- monoclinic ammonium metaarsenite (NH₄AsO₂) (#14): r2SCAN and r2SCAN+rVV10 highest LO frequency of the IR-active modes 3230 1/cm
- monoclinic dioxomolybdenum(VI) nitrate (MoO₂(NO₃)₂) (#14): r2SCAN and r2SCAN+rVV10 highest LO frequency of the IR-active modes 1712 1/cm
- cubic Ba₂CrSbO₆ (#225): r2SCAN+U and HSE06 highest LO frequency of the IR-active modes 711 1/cm
- monoclinic TiVO₄ (#8): r2SCAN+U and HSE06 highest LO frequency of the IR-active modes 934 1/cm
- hexagonal potassium strontium fluorocarbonate (KSr(CO₃)F) (#187): DFT (r2SCAN) highest LO frequency of the IR-active modes 1519 1/cm
- tetragonal ordered Cd₀.₅Zn₀.₅S (#115): DFT (r2SCAN) highest LO frequency of the IR-active modes 320 1/cm
- monoclinic BiAlTe₃ (#11): r2SCAN and r2SCAN+rVV10 highest LO frequency of the IR-active modes 374 1/cm
- trigonal SrZrTeO₆ (#149): DFT (r2SCAN) highest LO frequency of the IR-active modes 719 1/cm
- monoclinic AgPtF₅ (#15): DFT (r2SCAN) highest LO frequency of the IR-active modes 601 1/cm
- Ba2HfSe2S2 (I4/mmm): r2SCAN and r2SCAN+rVV10 highest LO frequency of the IR-active modes 413 1/cm
- monoclinic lutetium tungstate (Lu₂W₃O₁₂) (#15): DFT (r2SCAN) highest LO frequency of the IR-active modes 971 1/cm
- monoclinic Se₂S (#5): r2SCAN and r2SCAN+rVV10 highest LO frequency of the IR-active modes 331 1/cm
- orthorhombic Ba₄InTaO₈ (#65): DFT (r2SCAN) highest LO frequency of the IR-active modes 664 1/cm
- orthorhombic PbCrO(BO₃) (#62): r2SCAN+U and HSE06 highest LO frequency of the IR-active modes 1332 1/cm
- tetragonal Ba₃TiS₅ (#140): r2SCAN and r2SCAN+rVV10 highest LO frequency of the IR-active modes 500 1/cm
- trigonal Sr₂H₃I (#164): DFT (r2SCAN) highest LO frequency of the IR-active modes 1024 1/cm